DFT results

With r²SCAN+rVV10 on r²SCAN geometries, we obtain for cleavage through a sheet of Mn on Al sites in the (111) plane of Al (Fm-3m) (3.63 Mn per nm² or 1 per 4 primitive cells of the plane, neutral cell, cut between atomic planes 2.30 Å apart) (remark: the same calculation in r2SCAN missed its lab check) a segregation energy per Mn atom from the bulk to the relaxed fracture surface (negative for an embrittler) of 0.16 eV and a relative change in relaxed work of separation with respect to the pure crystal of 4.3 %.